First-principles data

Q: What does DFT (LDA) give for B20 cobalt monogermanide?
A: The energy difference ΔE with respect to the C2/m phase is 10.34 meV per atom.

Q: What does revPBE give for NbTi3O8 (P63mc)?
A: The energy difference ΔE with respect to the C2/m phase is 53.81 meV per atom.

Q: What does rev-vdW-DF2 give for t-selenium?
A: The energy difference ΔE with respect to the C2/m phase is -126.3 meV per atom.

Q: What does SevenNet-l3i5 (machine-learned potential) give for SrRuO3 (SRO) (Imma)?
A: The energy difference ΔE with respect to the C2/m phase is -27.66 meV per atom.

Task: estimate the DFT-PBE result for ilmenite-type zinc metatitanate (remark: doubtful: it includes the strain energy of another functional's geometry).
Answer: energy difference ΔE with respect to the C2/m phase -71.61 meV per atom

Task: estimate the SevenNet-0+D3(BJ) (machine-learned potential) result for alpha-Ga2O3 (R-3c).
Answer: energy difference ΔE with respect to the C2/m phase 17.16 meV per atom

Q: What does DFT-PBE give for epsilon-titanium monoxide?
A: The energy difference ΔE with respect to the C2/m phase is -55.10 meV per atom.

Task: estimate the DFT-r2SCAN result for Mn2P2O7 (manganese pyrophosphate) (C2/m) (C2 starting geometry) (remark: not the ground state; doubtful: it includes the strain energy of another functional's geometry).
Answer: energy difference ΔE with respect to the C2/m phase 0.04 meV per atom

Task: estimate the DFT-PBEsol result for ferroelectric lithium niobate.
Answer: energy difference ΔE with respect to the C2/m phase -49.48 meV per atom

Task: estimate the GFN1-xTB (tight binding) result for fluorite TiO2 (Fm-3m).
Answer: energy difference ΔE with respect to the C2/m phase 374.6 meV per atom

Q: What does DFT-PBEsol give for Ta2O5 (I4/mmm) (remark: doubtful: it includes the strain energy of another functional's geometry)?
A: The energy difference ΔE with respect to the C2/m phase is 130.1 meV per atom.

Q: What does LDA (VWN) give for Te (tellurium) (Pm-3m) (input structure in space group R-3m) (remark: doubtful: it includes the strain energy of another functional's geometry)?
A: The energy difference ΔE with respect to the C2/m phase is -0.04 meV per atom.

Task: estimate the DFT-PBE result for NbO2 (I41/amd) (remark: doubtful: it includes the strain energy of another functional's geometry).
Answer: energy difference ΔE with respect to the C2/m phase 16.61 meV per atom

Task: estimate the DFT-r2SCAN result for LiAsSe2 (C2/m) (started as P-1) (remark: doubtful: it includes the strain energy of another functional's geometry).
Answer: energy difference ΔE with respect to the C2/m phase -0.05 meV per atom

Task: estimate the DFT-PBEsol result for ilmenite cadmium metastannate.
Answer: energy difference ΔE with respect to the C2/m phase -99.44 meV per atom

Q: What does PBE+D3(BJ) give for InTe (indium monotelluride) (R3m)?
A: The energy difference ΔE with respect to the C2/m phase is 2.49 meV per atom.

Q: What does r2SCAN+rVV10 give for WP2 (tungsten diphosphide) (Pa-3) (remark: doubtful: it includes the strain energy of another functional's geometry)?
A: The energy difference ΔE with respect to the C2/m phase is 781.6 meV per atom.

Task: estimate the DFT-r2SCAN result for ZrTiN2 (R-3m) (remark: doubtful: it includes the strain energy of another functional's geometry).
Answer: energy difference ΔE with respect to the C2/m phase -1.34 meV per atom

Task: estimate the DFT-PBE result for bcc bismuth (remark: doubtful: it includes the strain energy of another functional's geometry).
Answer: energy difference ΔE with respect to the C2/m phase 97.56 meV per atom

Task: estimate the DFT (LDA) result for rutile-type zirconia (remark: doubtful: it includes the strain energy of another functional's geometry).
Answer: energy difference ΔE with respect to the C2/m phase -36.66 meV per atom

Task: estimate the WC result for CuAl3 (Pm-3m) (remark: doubtful: it includes the strain energy of another functional's geometry).
Answer: energy difference ΔE with respect to the C2/m phase 12.88 meV per atom

Task: estimate the revTPSS result for InSn (P63/mmc) (remark: doubtful).
Answer: energy difference ΔE with respect to the C2/m phase 146.6 meV per atom

Q: What does DFT-PBEsol give for Pb2SSe (P4/mmm)?
A: The energy difference ΔE with respect to the C2/m phase is 6.48 meV per atom.

Q: What does WC give for MoAs2 (molybdenum diarsenide) (Pa-3) (remark: doubtful: it includes the strain energy of another functional's geometry)?
A: The energy difference ΔE with respect to the C2/m phase is 725.5 meV per atom.

Q: What does PET-OMAD-S (machine-learned potential) give for BiI (Fm-3m) (remark: doubtful: it includes the strain energy of another functional's geometry)?
A: The energy difference ΔE with respect to the C2/m phase is 507.1 meV per atom.

Q: What does DFT (LDA) give for CoCu (Pm-3m) (remark: doubtful: it includes the strain energy of another functional's geometry)?
A: The energy difference ΔE with respect to the C2/m phase is 144.3 meV per atom.

Task: estimate the revPBE result for Ba2BiTaO6 (R-3) (remark: doubtful: it includes the strain energy of another functional's geometry).
Answer: energy difference ΔE with respect to the C2/m phase 0.37 meV per atom

Q: What does DFT-PBEsol give for L10 NiFe (remark: doubtful: it includes the strain energy of another functional's geometry)?
A: The energy difference ΔE with respect to the C2/m phase is -59.05 meV per atom.

Q: What does BLYP give for rutile hafnium oxide (P42/mnm) (remark: doubtful: it includes the strain energy of another functional's geometry)?
A: The energy difference ΔE with respect to the C2/m phase is -3.14 meV per atom.

Task: estimate the SevenNet-l3i5+D3(BJ) (machine-learned potential) result for post-perovskite MgGeO3 (Cmcm).
Answer: energy difference ΔE with respect to the C2/m phase 9.24 meV per atom

Task: estimate the DFT (LDA) result for TiMo (R-3m) (remark: doubtful: it includes the strain energy of another functional's geometry).
Answer: energy difference ΔE with respect to the C2/m phase 87.18 meV per atom

Q: What does MS2 give for NaIn (Pm-3m) (remark: doubtful: it includes the strain energy of another functional's geometry)?
A: The energy difference ΔE with respect to the C2/m phase is 34.46 meV per atom.